Calculated properties

Formula & System & Functional & Remark & Segregation energy from the film's middle (negative if favorable) [eV per Hf] \\
\hline
unsupported (110) slab of rutile TiO$_2$ (space group P42/mnm) containing 6 cation layers & 2×1 cell, bare, doped with 1 Hf for Ti per 38 Å² cell, dopants in the second cation layer & r²SCAN+rVV10 & this method missed its lab check & -0.039 \\